DFT results

compound  space group  method  elastic constant C$_{33}$ [GPa]  elastic constant C$_{44}$ [GPa]  directionally averaged bare plasma frequency [eV]  basal-plane Drude plasma energy ħω_p [eV]  c-axis Drude plasma frequency [eV]  orientation-averaged ρλ product [10⁻¹⁶ Ω m²]
Ta$_{2}$VC$_{3}$ (tantalum vanadium carbide)  #164  DFT-PBEsol  558.3  253.0  5.538  5.531  5.552  8.867